Q: What does CCSD(T)//PBE0-D3(BJ) give for the gas-phase reaction Al(N(CH3)2)2(CH3) → Al(N(CH3)2)(CH3N)(CH3) + CH3 (remark: not checked against measurements)?
A: The reaction enthalpy at 298 K is 360.7 kJ mol⁻¹.

Q: What does rev-vdW-DF2//r2SCAN+rVV10 give for the reaction Si2H6(g) → Si2H5* + H* (dissociative adsorption) at facing atoms of two dimer rows (bare Si and bare Si) on clean Si(001)-2×1 (2.36 nm² cell) (remark: not checked against measurements; a state with two lone dangling bonds may have a lower, spin-polarized form)?
A: The overall reaction energy, from the separated reactants to the product is -1.92 eV.

Q: What does harmonic transition-state theory on r2SCAN+rVV10//rev-vdW-DF2 give for the reaction Ti(C6H6)* → Ti(cyclo[CCHCHCHCHCH])* + H* on Al-terminated Al3Ti(110) (remark: the same calculation in rev-vdW-DF2 missed its lab check on barriers; may include the slab's own magnetism)?
A: The base-10 logarithm of the per-site reverse rate constant in s⁻¹ at 300 °C and unit coverages is 3.5.

Q: What does RPBE//r2SCAN+rVV10 give for the reaction SnH* + 3 F* → Sn vacancy + SnHF3(g) at a top Sn atom (originally bonded to 5 O and 1 F) on fluorinated (110) surface of rutile SnO2 bearing 9.3 F atoms per nm² (1.29 nm² supercell) (remark: not checked against measurements; a state may be metastable; sensitive to the slab's thickness)?
A: The desorption energy (E_des) of the etch product is 2.46 eV.

Task: estimate the rev-vdW-DF2 result for Na_In in free-standing monolayer InSe (remark: the same atoms are lower as another defect; one charge is never the lowest in HSE06 (negative U); such values missed their lab check).
Answer: ε(1+/2+) − E_v -0.28 eV, E_c − ε(1+/2+) 1.75 eV, vacuum-aligned ε(+2/+1) -6.44 eV, ε(0/1+) − E_v -0.30 eV, E_c − ε(0/1+) 1.76 eV and vacuum-aligned ε(+1/0) -6.46 eV

Q: What does r2SCAN-D4/SMD//B3LYP-D4 with no outer waters give for the aqueous conversion of [SnF(OH)(H2O)2] (seesaw, singlet) to [SnF(OH)] (bent, singlet) (atom balance closed with H2O(liq)) (remark: not checked against measurements)?
A: The standard Gibbs energy change (ΔG°, 25 °C) is 17.1 kJ mol⁻¹.

Q: What does r2SCAN-D4/SMD//B3LYP-D4 with 12 explicit outer waters give for the binding of neutral C6H6O2 to [Ti(C6H4O2)(OH)2(H2O)2] in water yielding [Ti(C6H4O2)2(H2O)2] and 2 H2O (ligand, in any protonation state: catecholate) (remark: not checked against measurements, and ωB97M-V/SMD's mean absolute error on binding constants is 1.8 log units)?
A: The base-10 logarithm of the equilibrium constant at 25 °C is 6.9.

Task: estimate the r2SCAN-D4//ωB97X-D3(BJ) result for gaseous Mo(CO)4(PF3) (name: tetracarbonyl(trifluorophosphine)molybdenum) (remark: not checked against measurements).
Answer: IP_vert 8.73 eV, adiabatic ionisation potential (AIP) 8.46 eV, vertical first electron affinity 1.95 eV, adiabatic electron affinity (AEA) 2.27 eV and anion VDE 2.50 eV

Task: estimate the scalar-relativistic r2SCAN result for a neutral Br atom interacting with a neutral In atom in vacuum (lowest-energy state found, ratio of the interatomic potential to the unscreened nuclear repulsion) (remark: not checked against measurements).
Answer: φ(r = 0.7 Å) 0.0241, φ(r = 0.8 Å) 0.0168, φ(r = 0.9 Å) 0.0116, φ(r = 1 Å) 0.00797, φ(r = 1.1 Å) 0.00557 and φ(r = 1.2 Å) 0.00394

Task: estimate the ωB97M-V//ωB97X-D3(BJ) result for the gas-phase dissociative electron attachment e⁻ + CuCl(vtms) → Cu(vtms)⁻ (as loosely held pieces) + Cl (vtms: vinyltrimethylsilane) (remark: not checked against measurements).
Answer: thermochemical onset at 0 K 4.19 eV

Q: What does LAK ΔSCF on r2SCAN geometries give for a Ga atom (neighbours O at 1.83, 1.84, 1.85 and 1.86 Å; nearest metal Zn at 2.90 Å) in amorphous InGaZnO4 generated with a cooling rate of 3 K/ps (defect-free quenched configuration #7) (remark: not checked against measurements; a learned potential made the glass)?
A: The XPS chemical shift ΔE_b of the Ga 2p level relative to its mean in the defect-free film is -0.32 eV.

Task: estimate the optB88-vdW//rev-vdW-DF2 result for SiBrCl adsorbed on Si-terminated TiSi(210) (axes b < c < a) (remark: the same calculation in rev-vdW-DF2 missed its lab check).
Answer: E_f (vs. HCl(g), SiH4(g), HBr(g), H2(g)) -2.80 eV

Task: estimate the a collision-limit estimate on PBE0-D3(BJ) result for the gas-phase reaction [Sn(OMe)2]2 → 2 Sn(OMe)2 (remark: not checked against measurements).
Answer: log₁₀ of the upper-bound high-pressure-limit rate coefficient in s⁻¹ at 200 °C 1.9, log₁₀ of the upper-bound high-pressure-limit rate coefficient in s⁻¹ at 300 °C 5.0 and log₁₀ of the upper-bound high-pressure-limit rate coefficient in s⁻¹ at 400 °C 7.1

Task: estimate the CCSD(T)//PBE0-D3(BJ) result for the gas-phase reaction As(NEt2)3 → AsH(NEt2)2 + EtN=CHMe (remark: not checked against measurements).
Answer: H_TS − H_reactants at 298 K, single step 303.9 kJ mol⁻¹

Task: estimate the optB88-vdW//r2SCAN+rVV10 result for the reaction O-[C5H15N2Si]* + Hf(NMe2)4 → O-Hf(NMe2)3* + [C5H15N2Si]NMe2 (Hf(NMe2)4 = tetrakis(dimethylamido)hafnium) at a full inhibitor layer of tris(dimethylamino)(methyl)silane (bound by SiMe(NMe2)3 + H* → SiC5H15N2* + C2H7N; 1.4 per nm²) on amorphous SiO2 with 4.1×10¹⁴ OH/cm² (surface cell area 1.45 nm²) (remark: not checked against measurements; from a constrained structure, not a true saddle; one patch of a glass that a learned potential made; the slab has a lower form; the true top may be higher).
Answer: apparent activation energy relative to the separated reactants 0.42 eV and reaction barrier from the adsorbed state 1.65 eV

Task: estimate the HSE06 on r2SCAN geometries result for In2O3 (Ia-3) with La on 3.12% of the In sites (9.5×10²⁰ cm⁻³) (periodic array of neutral dopants, site beside 6 O, at the undoped r2SCAN lattice, site symmetry 2, no spin-orbit coupling) (remark: not checked against measurements; another form is close in energy, and other methods may prefer it).
Answer: rms electron–defect scattering matrix element of the dopant multiplied by supercell volume Ω, for q = 0.62 Å⁻¹ at 1.21 eV from the conduction band edge 54 eV Å³

Task: estimate the RPBE result for interstitial H in Ir [Fm-3m] (remark: not checked against measurements).
Answer: ΔE_f relative to the most stable H site 0.00 eV

Q: What does r2SCAN + a Boltzmann size-effect model give for CaCu5-type Cu5Sr (single-crystalline, specularity parameter p = 0, average over crystal orientations) (remark: not checked against measurements; its bulk resistivity comes from a calculation that missed its lab check)?
A: The resistivity at 295 K for a film thickness of 5 nm is 23.8 uOhm cm, the resistivity at 295 K for a film thickness of 10 nm is 17.8 uOhm cm, the resistivity at 295 K for a film thickness of 20 nm is 14.5 uOhm cm and the resistivity at 295 K for a film thickness of 50 nm is 12.4 uOhm cm.

Task: estimate the B2GP-PLYP-D3(BJ)//ωB97X-D3(BJ) result for dissociative ionization of gaseous RuI2(CO) by electron impact to give RuI2 + CO⁺ + 2 e⁻ (remark: not checked against measurements).
Answer: thermochemical onset at 0 K 15.78 eV

Task: estimate the optB88-vdW//r2SCAN+rVV10 result for the reaction N-H* + SiMe3(OMe) → N-SiMe3* + MeOH (SiMe3(OMe) = methoxytrimethylsilane) on amorphous Si3N4 with 4.3 NH2 and 4.3 NH per nm² (1.16 nm² cell) (remark: r2SCAN+rVV10 missed its lab check on barriers; a higher saddle may lie on the way; its edge-sharing tetrahedra may be unusually reactive; one patch of a glass that a learned potential made; the slab has a lower form).
Answer: reaction barrier from the adsorbed state 1.35 eV and apparent activation energy relative to the separated reactants 0.52 eV

Task: estimate the r2SCAN+rVV10//rev-vdW-DF2 result for the elementary step *Al(CH3CH(CH2)CH3)(Me-amd) → *Al(CH3CH(CH2)CH3) + *Me-amd on the Al/Co termination of CoAl(110) (Me-amd: N,N'-dimethylacetamidinate) (remark: this method puts whole depositions too far uphill; the slab's lower magnetic state isn't used).
Answer: reaction energy at infinite separation of the adsorbed species -0.24 eV

Q: What does r2SCAN+rVV10//rev-vdW-DF2 give for the conversion of surface-bound O2 to 2 O adatoms on the Ru(0001) facet with an EtCp surface density of 1.9 per nm² (supercell area of 1.59 nm²) (remark: not checked against measurements; an adsorbed state may be short-lived)?
A: The reaction energy at infinite separation of the adsorbed species is -3.63 eV.

Task: estimate the ωB97M-V//ωB97X-D3(BJ) result for the gas-phase ion-pair formation e⁻ + WOCl4(NHMe2) → WCl4(NHMe2)⁺ + O⁻ + e⁻ (remark: not checked against measurements).
Answer: thermochemical onset at 0 K 11.60 eV

Q: What does rev-vdW-DF2 give for CH2N surface species on a NbSi2(10-12) slab with silicon termination (remark: the surface itself rearranges)?
A: The d(C_ads–Nb_surf), shortest is 2.37 angstrom, the d(N_ads–Si_surf), shortest is 1.79 angstrom, the d(N_ads–Nb_surf), shortest is 2.20 angstrom, the C-H bond length of the adsorbed species is 1.10 angstrom and the C-N bond length of the adsorbed species is 1.39 angstrom.

Task: estimate the LC-ωPBE-D3(BJ)/SMD//B3LYP-D4 result for the cleavage of the Si–O bond by HF in water for the Si(OSiH3)2(OH)-OSiH3 cluster model of SiO2 (3 extra explicit H2O, [etchant] = 1 M, associative pathway) (remark: this method missed its lab check).
Answer: Gibbs free energy of association of the separated reactants into the reactant complex at 25 °C 26.0 kJ mol⁻¹, Gibbs free energy of the first transition state (Si-F bond formation and 2 H transfers) relative to the separated reactants at 25 °C 62.5 kJ mol⁻¹, free energy of intermediate 1 (adduct) at 25 °C with respect to the separated reactants 53.6 kJ mol⁻¹, second-intermediate free energy referenced to the free reactants (adduct, 25 °C) 46.2 kJ mol⁻¹ and Gibbs free energy of the product complex relative to the separated reactants at 25 °C 20.3 kJ mol⁻¹

Task: estimate the binary-encounter-Bethe (BEB) theory on Hartree-Fock orbitals with an ωB97M-V threshold result for gaseous Cu(PH3) (name: (phosphine)copper) (remark: not checked against measurements; Hartree-Fock's electronic state may differ from DFT's).
Answer: maximum total electron-impact ionization cross section 7.92 Å² and position of the maximum in the electron ionisation cross-section 68 eV

Task: estimate the RPBE//rev-vdW-DF2 result for SiCl2F2* on Si-terminated TiSi2(021) (C49 phase, cell with a < c < b) (remark: the same calculation in rev-vdW-DF2 missed its lab check).
Answer: E_ads (negative if bound) 0.14 eV and E_f (vs. HF(g), SiH4(g), HCl(g), H2(g)) -3.55 eV

Q: What does a mean-field microkinetic model on rev-vdW-DF2 (worse than guessing on published processes) give for thermal ALD of Cu on Cu(111) from Cu(dmap)2, then Si2H6 (doses: 10 Pa for 2 s then 100 Pa for 10 s, with 5 s purges, dmap: 1-dimethylamino-2-propoxide) (remark: this model missed its lab check; depends on steps whose barriers are unknown; the precursor already loosens a ligand as it lands; the model has no sink for the precursor's carbon, so any that stays limits growth; unlimited, CVD-like growth from an endless supply of gas)?
A: The net growth per cycle of copper at a deposition temperature of 300 °C is 130000 atoms/nm².

Task: estimate the RPBE//r2SCAN+rVV10 result for the reaction NH3(g) → NH2* + H* (dissociative adsorption; NH2 goes to the Ga atom and H to the N atom) at two bonded surface atoms (bare Ga and bare N) on clean GaN (10-10) facet (1.32 nm² supercell) (remark: not checked against measurements).
Answer: E_ads before reaction (negative = bound) -1.04 eV

Q: What does ωB97M-V//ωB97X-D3(BJ) give for the electron-induced heterolytic cleavage ZrHF3 → ZrF3⁺ + H⁻ in the gas phase (remark: not checked against measurements)?
A: The thermochemical onset at 0 K is 10.28 eV.

Task: estimate the DFT-HSE06 result for Ta3B4 [Immm, orthorhombic] (r2SCAN-optimized geometry with lattice parameters a < b < c).
Answer: specific Sharvin conductance, (001) plane 0.603 ×10¹⁵ S/m², specific Sharvin conductance, (100) plane 0.794 ×10¹⁵ S/m², specific Sharvin conductance, (010) plane 0.699 ×10¹⁵ S/m², specific Sharvin conductance, (110) plane 0.713 ×10¹⁵ S/m², specific Sharvin conductance, (101) plane 0.787 ×10¹⁵ S/m² and specific Sharvin conductance, (011) plane 0.693 ×10¹⁵ S/m²

Task: estimate the PBEsol on HSE06 geometries result for interstitial Mo in monoclinic HfO2 [P21/c] (charge -1, spin 1/2, about C1 symmetry, nucleus: O with 4 Hf at 2.12 to 2.33 Å and 1 Mo at 2.36 Å, 2.36 Å from the atom with the most spin).
Answer: ¹⁷O isotropic hyperfine coupling constant -9.70 MHz, ¹⁷O anisotropic HFCC A_aniso (A∥ = A_iso + 2A_aniso) 0.95 MHz, ¹⁷O NQCC -1.48 MHz and N↑ − N↓ in the atom's Voronoi cell 0.027 electrons